Calculated properties

compound, space group, case, method, result
HfWTi2O8, P-4m2, "Mo substituting for W, 1 in 4", r2SCAN, length of lattice vector a 3.911 Å; cell parameter along the c axis 9.346 Å; mean dopant–neighbour distance over the 6 closest atoms 2.052 Å; lattice volume change on a per-atom basis 0.338 %
CuSbAs₂, "I4̄2d, tetragonal", -, r2SCAN, length of lattice vector a 5.772 Å; cell parameter along the c axis 11.63 Å
AgSeF₅, "Cc, monoclinic", "chlorine atom occupying a fluorine lattice site (site 5 of 5), 1 in 20", PBEsol, length of lattice vector a 8.980 Å; unit cell dimension b 7.109 Å; cell parameter along the c axis 8.418 Å; lattice volume change on a per-atom basis 10.81 %
cesium tetrafluoroarsenate(III), "C2, monoclinic", -, HSE06, length of lattice vector a 8.561 Å; unit cell dimension b 5.029 Å; cell parameter along the c axis 6.865 Å; calculated density 3.495 g/cc; average nearest-neighbor distance 2.031 Å; angle β between the conventional lattice vectors a and c 114.2 degrees
ordered Hf₀.₈Zr₀.₂S₂, "P3̄m1, trigonal", "niobium atom occupying a hafnium lattice site (site 1 of 2), 1 in 12", r2SCAN+D3(BJ), length of lattice vector a 3.625 Å; cell parameter along the c axis 29.33 Å; mean dopant–neighbour distance over the 6 closest atoms 2.511 Å; lattice volume change on a per-atom basis -0.768 %
WRhCo₂, "Amm2, orthorhombic", -, PBEsol, length of lattice vector a 4.137 Å; unit cell dimension b 5.211 Å; cell parameter along the c axis 9.038 Å
Sc4Ru3Pd, P4/mmm, "Pt substituting for Pd, 1 in 4", r2SCAN, length of lattice vector a 4.537 Å; cell parameter along the c axis 6.430 Å; mean dopant–neighbour distance over the 8 closest atoms 2.800 Å; lattice volume change on a per-atom basis -0.079 %
PdNi₂Zn₃, "P4/mmm, tetragonal", -, r2SCAN, length of lattice vector a 2.779 Å; cell parameter along the c axis 9.609 Å; calculated density 9.397 g/cc; average nearest-neighbor distance 2.510 Å; separation of the closest pair of atoms 2.481 Å
Ta2WAl, P4/mmm, -, r2SCAN, length of lattice vector a 3.334 Å; cell parameter along the c axis 6.035 Å; calculated density 14.17 g/cc; average nearest-neighbor distance 2.794 Å; separation of the closest pair of atoms 2.789 Å
Pt₄GaSn, "P4/mmm, tetragonal", "cadmium atom occupying a gallium lattice site, 1 in 4", r2SCAN, length of lattice vector a 3.935 Å; cell parameter along the c axis 7.106 Å; mean dopant–neighbour distance over the 8 closest atoms 2.681 Å; lattice volume change on a per-atom basis 2.136 %
α-Sn, Fd-3m, "Nb substituting for Sn, 6.25% Nb", r2SCAN, length of lattice vector a 6.547 Å; mean dopant–neighbour distance over the 4 closest atoms 2.765 Å; lattice volume change on a per-atom basis -0.906 %
wurtzite-stannite Cu₂HgGeS₄, "Pmn2₁, orthorhombic", "phosphorus atom occupying a sulfur lattice site (site 3 of 3), 1 in 16", r2SCAN, length of lattice vector a 7.721 Å; unit cell dimension b 6.533 Å; cell parameter along the c axis 6.323 Å; mean dopant–neighbour distance over the 4 closest atoms 2.290 Å; lattice volume change on a per-atom basis 0.175 %